According to vdW-DF2, Cl$_4$CsIn$_2$Tl (space group P2/m, monoclinic) has a formation energy per atom of -1.64 eV per atom.

According to vdW-DF2, ordered In$_{1.5}$Ga$_{0.5}$NAs (space group Amm2, orthorhombic) has a formation energy per atom of 0.12 eV per atom.